Computed values

gaseous ScBr2(NH2), name: amidodibromoscandium
functional: ωB97X-D3(BJ)
zero-point energy E_ZP: 0.724 eV
harmonic wavenumber of the lowest-frequency vibration: 62 cm-1
maximum harmonic vibrational wavenumber: 3640 cm-1

hydroxylated HfO2 (monoclinic) (-111), 2.3 terminal + 2.3 bridging OH/nm^2, reaction O-MoF5* + H2O → O-MoF4(OH)* + HF (co-reactant's ligand exchange; following O-H* + MoF6 → O-MoF5* + HF; the grafted Mo is bonded to two O of the surface), 1.31 nm² cell
functional: r2SCAN+rVV10
remark: the reference surface relaxed to a lower form
R(H-F) in the transition-state geometry, new bond: 1.29 angstrom
R(Mo-O) in the transition-state geometry, new bond: 2.14 angstrom
TS bond length of the O–H bond that is cleaved: 1.08 angstrom
TS bond length of the Mo–F bond that is cleaved: 2.59 angstrom
lower bound on the imaginary mode frequency at the first-order saddle point: 203 cm-1

free-standing (100) nanosheet of β-Ga2O3 (C2/m) containing 6 layers of cations, indexed on a 12.2 × 3.0 × 5.8 Å cell, 2×1 cell, with 1 × (O replaced by 2 Cl) on each face per 35 Å² cell
functional: r2SCAN+rVV10
remark: not checked against measurements
surface stress along the 6.08 Å cell edge (tensile positive): -0.59 N/m
surface stress σ_s perpendicular to the 6.08 Å cell vector (negative if compressive): -1.23 N/m
shear surface stress along the 6.08 Å cell edge (absolute value): 0.00 N/m

gas-phase dissociative ionization e⁻ + AlMe2(NCO) → AlMe(NCO) + CH3⁺ + 2 e⁻
functional: B2GP-PLYP-D3(BJ)//ωB97X-D3(BJ)
remark: not checked against measurements
thermodynamic threshold energy at 0 K: 13.28 eV